Simulation summary

* HoZrPt (P-62m): r2SCAN modulus of elasticity in shear 21 GPa, E-modulus 60 GPa
* P3̄m1 Ni₂In₃ (011̄1)/I4̄2m Cu₂CdSnTe₄ (001) interface: r2SCAN+rVV10 with HSE06 band edges (remark: this method failed a lab check: a barrier's change between two metals on one substrate) n-type Schottky barrier height 0.253 eV, p-type Schottky barrier height 0.259 eV
* Ia3̄ Gd₂O₃ (110)/P4̄m2 Ga₂AsP (112) [zincblende (110)] interface: r2SCAN+rVV10 work of separation per unit area 1.54 J m-2, shortest film–substrate distance 1.89 Å, interface dipole -2.74 eV
* Fm3̄m SrTe (100)/R3̄m KNdTe₂ (101̄4) interface: r2SCAN+rVV10 work of separation per unit area 0.797 J m-2, shortest film–substrate distance 3.25 Å, interface dipole -0.220 eV
* ordered Ga₀.₂₅Al₀.₇₅P (P4̄3m): DD-RSH-CAM with spin-orbit coupling calculated band gap E_g 2.44 eV
* P3̄m1 Nd₂O₂S (011̄1)/P4/nmm SnO (001) heterojunction: r2SCAN+rVV10 with HSE06 band edges (remark: 4f levels left out) VBO (Nd₂O₂S relative to SnO) -1.48 eV, CBO (Nd₂O₂S relative to SnO) 2.17 eV
* In₀.₅₆₂₅Al₀.₂₅Ga₀.₁₈₇₅As/GaAs₀.₀₆₂₅Sb₀.₉₃₇₅ interface (substrate: InP(001)): HSE06+SOC CBO (GaAs₀.₀₆₂₅Sb₀.₉₃₇₅ relative to In₀.₅₆₂₅Al₀.₂₅Ga₀.₁₈₇₅As) 0.633 eV, VBO (In₀.₅₆₂₅Al₀.₂₅Ga₀.₁₈₇₅As relative to GaAs₀.₀₆₂₅Sb₀.₉₃₇₅) -0.926 eV, calculated band gap E_g of In₀.₅₆₂₅Al₀.₂₅Ga₀.₁₈₇₅As 0.981 eV, calculated band gap E_g of GaAs₀.₀₆₂₅Sb₀.₉₃₇₅ 0.688 eV
* I4₁/amd MoB (001)/I4₁/amd WB (001) interface: r2SCAN+rVV10 work of separation per unit area 6.15 J m-2, shortest film–substrate distance 1.87 Å, Φ(MoB) − Φ(WB) 0.0205 eV
* Fm3̄m LiH (100)/R3m InGaZnO₄ (112̄0) heterojunction: r2SCAN+rVV10 with HSE06 band edges VBO (LiH relative to InGaZnO₄) 1.32 eV, CBO (LiH relative to InGaZnO₄) 2.29 eV
* I4/m Nb5Se4(110) on I-42d AgInS2(110): r2SCAN+rVV10 shortest film–substrate distance 2.41 Å, interface dipole -1.30 eV
* F4̄3m ZnS (110)/Pnnm OsSb₂ (110) heterojunction: r2SCAN+rVV10 with HSE06 band edges VBO (ZnS relative to OsSb₂) -1.17 eV, CBO (ZnS relative to OsSb₂) 1.35 eV
* Pnma PbCl₂ (100)/Fd3̄m Ge (100) heterojunction: r2SCAN+rVV10 with HSE06 band edges VBO (PbCl₂ relative to Ge) -2.85 eV, CBO (PbCl₂ relative to Ge) 0.741 eV